Calculated properties

compound  symmetry  case  functional  remark  result
non-crystalline In–Ga–Zn oxide with [In]:[Ga]:[Zn] = 5:1:3  -  H atom (neighbours In at 1.83 Å (which has 4 O); nearest O at 2.63 and 2.74 Å) at an O vacancy with one H 2.5 Å away (charge -1; as H on metal; the missing O was bonded to 3 In and 1 Zn; the metals nearest to the vacant site are In at 1.6 Å, In at 1.8 Å, Zn at 2.7 Å, In at 2.7 Å and In at 3.3 Å)  HSE06 on r2SCAN geometries  such values missed their lab check, which had only other elements; a learned potential made the glass; metals trap two of the electrons, and in HSE06 such forms are almost never as stable as charge +1  quadrupole coupling C_Q of ²H 0.041 MHz; field-gradient asymmetry η 0.20
first intermediate in the aqueous cleavage of the Si-N bond of Si(SiH3)2(NH2)-NHSiH3 (a cluster model of silicon-rich nitride) by H3PO4  -  3 further explicit waters, etchant at 1 mol/L, associative path; at this point: adduct  B3LYP-D4/C-PCM  -  Si-N distance (bond to the leaving group) 1.759 Å; Si-O distance (new bond) 1.830 Å; angle between the new bond and the bond to the leaving group 88 degrees
bare (110)-oriented RuAl surface  -  ordered monolayer of the amine C8H19N (R-NH2 → RNH2*, R = octyl)  rev-vdW-DF2  not checked against measurements; r2SCAN+rVV10's magnetism here may be an artefact; a small difference, which magnifies errors  reaction energy per added molecule (on going from 3.19 to 3.99 per nm², negative if favourable) -1.3 eV; reaction energy per added molecule (on going from 3.99 to 5.32 per nm², negative if favourable) -1.1 eV
ZnO(10$\bar{1}$0)-supported Sn_2 (clean surface, wurtzite phase)  -  best structure from the search, no reaction with the substrate  GGA-PBEsol  the same calculation in r2SCAN+rVV10 missed its lab check; rests on an intact structure that is metastable against reacting with the surface  binding energy per atom against isolated adatoms (positive if bound) 0.46 eV; energy to detach one atom as an isolated adatom 0.91 eV
C  Fd-3m  Ge on C's site next to a vacancy of C, charge +1, spin 1/2, about C2h symmetry, nucleus: Ge with 6 C at 2.02 to 2.04 Å, part of the defect, 2.02 Å from the atom with the most spin  HSE  the sign means little, as η is near 1  quadrupole coupling eQVzz/h of ⁷³Ge 16.7 MHz; field-gradient asymmetry η 0.97
bare (111)-oriented platinum surface  -  ordered monolayer of the alkyne C10H18 (R-C≡CH → RCC* + ½ H2, R = octyl), molecular coverage 4.28 nm⁻², 2 per periodic cell  r2SCAN+rVV10 on rev-vdW-DF2 geometries  this kind of calculation missed its lab check; such changes were mostly too negative  change in work function on coating -2.54 eV
cubic InP  F$\bar{4}$3m, #216  C_P at the In core of the 30° Shockley partial dislocation, Burgers vector 1/6⟨112⟩, line along ⟨110⟩, glide plane (111), core structure: glide set, with its core atoms paired along the line, one defect per 16.7 Å of line  HSE06 on r2SCAN geometries  not checked against measurements; includes the potential of a charged line, which depends on the cell  transition level above the bulk valence band (+1/-1, at the core) 1.17 eV
reaction MoHCp(CO)3* → MoH(cyclo[CCHCHCHCH])(CO)3* + H* on Mo(110) precovered with 9.1 CO per nm²  -  1.75 nm² surface supercell  optB88-vdW//rev-vdW-DF2  the same calculation in rev-vdW-DF2 missed its lab check on clean surfaces' barriers; the barrier may be too high, as the path starts above the reactants' lowest state; a lower path, on which other bonds change too, may exist  activation barrier from the adsorbed reactant 2.97 eV
reaction Rh(Me-amd)(CO)$_2$* → Rh(CH$_3$NC(CH$_3$)NCH$_2$)(CO)$_2$* + H* on Rh(111) precovered with 11.4 Al per nm²  -  1.57 nm² cell, Me-amd: N,N'-dimethylacetamidinate  harmonic transition-state theory on optB88-vdW//rev-vdW-DF2  the same calculation in rev-vdW-DF2 missed its lab check on clean surfaces' barriers; the layer has a lower arrangement that the search missed; the surface itself rearranges; the search may have missed a lower arrangement of the layer; may be too fast, as any rise to the separated fragments isn't counted  log10 of the reaction probability per collision from the gas (300 °C) 0.0
cell of 16 CaO formula units in the NaCl structure with 4 Mg substituting for Ca  -  monoclinic Cm, one special quasirandom structure, stress-free, pseudocubic axes a ≤ b ≤ c  LDA  the same calculation in r2SCAN+rVV10 missed its lab check  soft-mode frequency along a 242 cm-1; soft-mode frequency along b 242 cm-1; soft-mode frequency along c 75 cm-1; soft-mode share of the ionic permittivity along a 0.11; soft-mode share of the ionic permittivity along b 0.11; soft-mode share of the ionic permittivity along c 0.62
reaction Hf(HN(CH3)2)(N(CH3)2)3(NH2)* → Hf(N(CH3)2)3(NH2)* + HN(CH3)2* on Hf/N-terminated HfN(100)  -  -  r2SCAN+rVV10//rev-vdW-DF2  the same calculation in rev-vdW-DF2 missed its lab check  activation barrier from the adsorbed reactant 0.77 eV
amorphous In-Ga-Zn oxide (In:Ga:Zn = 10:1:1)  -  O atom (bonded to 4 In at 2.13 to 2.24 Å), defect-free, quenched sample 5  HSE06 on r2SCAN geometries  such values missed their lab check; a learned potential made the glass  quadrupole coupling C_Q of ¹⁷O -2.39 MHz
Zr(CH3O)(MeCp)(CH3) adsorbed on Si-terminated ZrSi2(021) (axes c < a < b)  -  -  rev-vdW-DF2  -  net Bader charge on the adsorbate 0.10 e; work function change on adsorption (one adsorbate per 1.53 nm²) -0.74 eV; highest harmonic wavenumber of the adsorbate 3147 cm-1
reaction Ru(C6H6)(chd)* → Ru(cyclo[CH2CHCHCHCHCH])(C6H6)* + H* on Ru(10-15) precovered with 5.9 CO per nm²  -  1.69 nm² cell, chd: 1,3-cyclohexadiene  RPBE//rev-vdW-DF2  an adsorbate's ring lies on the surface, and has nearly left its metal  activation barrier from the adsorbed reactant 0.98 eV
the reaction SiH2CH3* → SiHCH3* + H* on Si/Ti-terminated Ti5Si3(0001)  -  -  rev-vdW-DF2  not checked against measurements; the program warned about an electronic state  reaction energy (each species adsorbed separately) -0.54 eV
non-crystalline In–Ga–Zn oxide with [In]:[Ga]:[Zn] = 2:3:1  -  O atom (bonded to 2 In, 1 Ga and 1 Zn; 2.64 Å from the defect) at interstitial H (charge -1; as H on metal; nearest metals Ga at 1.6 Å, Ga at 2.3 Å, Ga at 2.5 Å, Ga at 2.7 Å and Ga at 3.0 Å)  LAK on r2SCAN geometries  such values missed their lab check; a learned potential made the glass; usually not the lowest form at this charge  quadrupole coupling C_Q of ¹⁷O 3.26 MHz